First-principles data

We ran LDA on AgZnAsO4 [I-4, no. 82] (remark: doubtful: it relaxed to a cell whose proportions differ from the given one's by over 8%) and found that its lowest optical phonon at the zone centre (negative if imaginary) is 73.05 cm⁻¹.